r2SCAN+rVV10 gives F-43m SiC(110) on R-3m NaHF2(11-20) a W_sep of 2.61 J/m2, a shortest film–substrate distance of 1.09 Å and an interfacial dipole energy of 2.52 eV.

r2SCAN with HSE06 band edges predicts that a Ni₃Si/Ge(001) Schottky contact has a Schottky barrier height for electrons of 0.62 eV and a Schottky barrier height for holes of 0.03 eV.

r2SCAN predicts that the crystalline Zn/a-Al₂O₃ interface, interfacial oxygen 2 nm⁻² (remark: a learned potential made the glass; this method failed its lab check) has an effective gate work function φm,eff of 4.372 eV.

r2SCAN gives the largely disordered RuZr/a-HfO₂ interface, interfacial oxygen 4.5 nm⁻² (remark: a learned potential made the glass; this method failed its lab check) an effective gate work function φm,eff of 4.040 eV.

r2SCAN+rVV10 with HSE06 band edges gives Pt₂B(0001) (P6₃/mmc) on top of Cu₂HgGeS₄(110) (I4̄2m) (remark: this method failed a lab check: a barrier's change between two metals on one substrate) a Schottky barrier height for electrons of 0.63 eV and a Schottky barrier height for holes of 0.45 eV.

r2SCAN+rVV10 gives NbN(101̄0) (P6̄m2) deposited on GeAsSe(001) (Pnna) (remark: this method failed a lab check: work of separation) a W_sep of 0.32 J/m2.

r2SCAN+rVV10 predicts that C2/m NbTe2(20-1) on P63/mmc GaSe(0001) (remark: this method failed a lab check: work of separation) has a W_sep of 0.30 J/m2.

r2SCAN+rVV10 with HSE06 band edges gives the Rh(100)/ML GeS contact (remark: the sheet didn't stay whole; this method failed a lab check: a barrier's change between two contacts, against spectra) a Schottky barrier height for electrons of 0.657 eV and a Schottky barrier height for holes of 1.743 eV.

r2SCAN+rVV10 with HSE06 band edges gives LaSn₃(110) (Pm3̄m) on top of MgB₇(010) (Imma) (remark: this method failed a lab check: a barrier's change between two metals on one substrate) a Schottky barrier height for electrons of 1.10 eV and a Schottky barrier height for holes of 1.05 eV.

HSE06 predicts that La in place of Si at the interface of SiO2 on 4H-SiC(0001) (1.74×10¹⁴ per cm²) (remark: the reference site may not be converged; an idealized interface; this method failed its lab check) has an energy change on moving the dopant from bulk 4H-SiC to the interface of -5.26 eV.

r2SCAN with HSE06 band edges predicts that an Ir₂Si/Si(111) Schottky contact, with segregated C (remark: this method failed its lab check) has a Schottky barrier height for electrons of 0.80 eV and a Schottky barrier height for holes of 0.32 eV.

r2SCAN+rVV10 with HSE06 band edges predicts that the Co(0001)/zinc blende-structured SiC(110) interface has a Schottky barrier height for electrons of 0.47 eV. In experiments on Co on SiC, the Schottky barrier for electrons is 1.4 eV (300 K, n-type, highest reported value).

r2SCAN with HSE06 band edges predicts that crystalline HfScN2 on amorphous Al2O3 with 2 O/nm² between them (remark: a learned potential made the glass; doubtful) has a Schottky barrier height for holes of 4.296 eV.

r2SCAN+rVV10 with HSE06 band edges gives an AlAs(110) (F4̄3m)/K₂Se(110) (Fm3̄m) junction a valence band step from K₂Se to AlAs of 1.57 eV and a conduction band step from K₂Se to AlAs of 0.59 eV.

a dielectric-dependent hybrid with spin–orbit coupling predicts that a BaTiO₃/NaNb₀.₅Ta₀.₅O₃ heterostructure, coherently strained to (001)-oriented La₀.₅Bi₀.₅GaO₃ has a valence band step from NaNb0.5Ta0.5O3 to BaTiO3 of 0.557 eV, a theoretical bandgap of BaTiO₃ of 3.201 eV and a theoretical bandgap of NaNb0.5Ta0.5O3 of 3.949 eV.

r2SCAN predicts that Pt_Co at the 7-fold CoSi₂(001)/Si(001) interface (1.69×10¹⁴ per cm²) (remark: an idealized interface; this method failed its lab check) has an n-type Schottky barrier ΦBn of 0.43 eV and a p-type Schottky barrier height of 0.34 eV.